1. B19 MoRh [Pmma], -1.2% uniaxial strain along [010]: PET-OMAD-S (machine-learned potential) E_strained − E_unstrained 2.024 meV/atom, uniaxial stress (+ tensile, − compressive) -4.130 GPa
2. Mg3CaSe4 [Cm], -3.6% uniaxial deformation along [010], cell otherwise fixed: vdW-DF-cx E_strained − E_unstrained 7.291 meV/atom, uniaxial stress (+ tensile, − compressive) -2.289 GPa
3. Al2PAs [R3m], +0.75% equibiaxial strain in (0001): SCAN E_strained − E_unstrained 1.408 meV/atom, average in-plane normal stress (+ tensile, − compressive) 1.383 GPa
4. CuAu-ordered GaAlAs2 [P-4m2], -0.75% biaxial strain in the (100) plane: r²SCAN E_strained − E_unstrained 1.397 meV/atom, average in-plane normal stress (+ tensile, − compressive) -1.248 GPa
5. SnAg5 [P-62m], +1% equibiaxial strain in (0001): PBEsol (remark: doubtful) E_strained − E_unstrained 1.992 meV/atom
6. Ga5InSb6 [R3], +2% equibiaxial strain in (0001): PET-OMAD-S (machine-learned potential) E_strained − E_unstrained 7.457 meV/atom, average in-plane normal stress (+ tensile, − compressive) 1.960 GPa
7. TlSbTeO6 [P312], +2% equibiaxial strain in (0001): MACE-MPA-0 (machine-learned potential) E_strained − E_unstrained 9.318 meV/atom, average in-plane normal stress (+ tensile, − compressive) 4.220 GPa
8. Mo2STe3 [P-3m1], -3% biaxial strain parallel to (0001), zero out-of-plane strain: LDA E_strained − E_unstrained 27.25 meV/atom, average in-plane normal stress (+ tensile, − compressive) -6.963 GPa